DFT results

compound; system; method; total magnetic moment per atom [μ_B/atom]
HfTi2VO8; slab cut parallel to the (001) plane, thickness: approx. 10 Å, indexing: ordered cell, substitution: Se for outermost O; PBEsol; 0.12